Computed values

crystal, space group, system, functional, calculated smallest direct gap [eV]
CdPb₆STe₆, R3m, ε_biax = +1% in the (0001) plane, DFT (PBEsol), 0.508
ReVMo₂Te₈, Imm2, ε_biax = +2% in the (010) plane, DFT (LDA), 0.572
NaMg2AlSeS3, Cm, -, CAM-B3LYP, 7.022
Cd₅BeTe₆, P3m1, ε_biax = +2.4% in the (11-20) plane, TASK, 1.776